Calculated properties

According to RPBE//r2SCAN+rVV10, the reaction Ru(EtCp)2 → Ru(EtCp)* + EtCp* (Ru(EtCp)2 = bis(ethylcyclopentadienyl)ruthenium) on bare Cu(100) (1.01 nm² cell) (remark: r2SCAN+rVV10 missed its lab check on barriers; crowded by its periodic images) has an activation energy Ea referenced to the adsorbed state of 2.63 eV.
According to transition-state theory on optB88-vdW//r2SCAN+rVV10, the reaction [C4H9Si]H* + Ru(EtCp)2 → [C4H9Si]Ru(EtCp)* + EtCpH (Ru(EtCp)2 = bis(ethylcyclopentadienyl)ruthenium) at a full inhibitor layer of butylsilane (bound by SiH3(nBu) → SiC4H10* + H2; 6.3 per nm²), less one molecule per cell, on bare Ru(0001) (1.57 nm² cell, gas at 10 Pa) (remark: not checked against measurements; from a constrained structure, not a true saddle; the final products' energy is unknown; the reference layer relaxed to a lower form; with estimated vibrations) has a lg(r_net / s⁻¹) per site, competing pathways excluded, T = 150 °C of -94.8, a lg(r_net / s⁻¹) per site, competing pathways excluded, T = 250 °C of -77.0 and a lg(r_net / s⁻¹) per site, competing pathways excluded, T = 350 °C of -64.9.
According to transition-state theory on optB88-vdW//r2SCAN+rVV10, the reaction Si2Cl6 → Si(SiCl3)Cl2* + Cl* at a full inhibitor layer of butanethiol (bound by BuSH → C4H9S* + ½ H2; 6.1 per nm²), less one molecule per cell, on bare W(110) (1.48 nm² cell, gas at 10 Pa) (remark: not checked against measurements; from a constrained structure, not a true saddle; the reference layer relaxed to a lower form; the top may be a constrained point on the way into the layer; with estimated vibrations) has an Ea(from adsorbed state, 400 °C) in the Arrhenius rate law of 1.29 eV, a log k (base 10, k in s⁻¹) for the surface reaction from the adsorbed state at 400 °C of 2.7 and a log10(r_fwd / s⁻¹) per site at 400 °C, reverse reaction neglected of -5.6.
At the optB88-vdW//r2SCAN+rVV10 level, the reaction Ru(dmpd)* + H2 → RuH(dmpd)* + H* (with that H on an atom that held the fragment) on methylated amorphous SiO2 (a model of SiOCH), with 2.8 Si-CH3 and 1.4 OH per nm², carrying the product of O-H* + Ru(dmpd)2 → O-Ru(dmpd)* + Hdmpd (1.45 nm² periodic slab model) (remark: not checked against measurements; one patch of a glass that a learned potential made; the precursor's own reaction is doubtful; the slab may have a lower form) shows an activation energy Ea referenced to the adsorbed state of 1.13 eV, a transition-state energy relative to the separated reactants of 0.62 eV and an E(adsorbed products) − E(separated reactants) of 0.53 eV.
At the transition-state theory on ωB97M-V//r2SCAN+rVV10 level, the reaction [C4H9S]* + HfCp(OMe)3 → OMe* + [C4H9S]Hf(C5H5)(OMe)2 (HfCp(OMe)3 = (cyclopentadienyl)trimethoxohafnium) at a full inhibitor layer of butanethiol (bound by BuSH + OH* → C4H9S* + H2O; 3.3 per nm²), less one molecule per cell, on a-HfO₂ (6.7 OH/nm²) (1.19 nm² slab cell, gas phase at 10 Pa) (remark: not checked against measurements; no saddle was found; one patch of a glass that a learned potential made; the products lie above the transition state; with estimated vibrations) shows a lg(r_net / s⁻¹) per site, competing pathways excluded, T = 150 °C of -14.8, a lg(r_net / s⁻¹) per site, competing pathways excluded, T = 250 °C of -8.9 and a lg(r_net / s⁻¹) per site, competing pathways excluded, T = 350 °C of -6.8.
At the optB88-vdW//r2SCAN+rVV10 level, the reaction [C2H5O]* + Mo(CO)6 → [C2H5O]Mo(CO)5* + CO at a full inhibitor layer of ethanol (bound by EtOH → C2H5O* + ½ H2; 6.7 per nm²) on bare TiN(100) surface (1.78 nm² periodic slab model) (remark: not checked against measurements; from a constrained structure, not a true saddle; its electronic state is in doubt) shows an activation energy Ea referenced to the adsorbed state of 4.41 eV.